Computed values

C on O's site near the interface of amorphous SiO2 on amorphous InGaZnO4 (model 2), in the amorphous InGaZnO4, 4.0 Å away from interface 1 by HSE06 (remark: one site in one model; one charge is only metastable; the glass itself may hold the carrier; includes a wider rearrangement of the stack; an unsure charge correction; this method missed its lab check) → thermodynamic transition level ε(+4/-2) relative to the valence band maximum of amorphous InGaZnO4 2.70 eV